Calculated properties

When CsSc16Hf6Te36 (R3) is calculated with r²SCAN+rVV10, the atomic volume is 31 Å3/atom.

We ran DFT (r2SCAN) on La2Ni7Al3 (P2/m) and found that its atomic volume is 15 Å3/atom.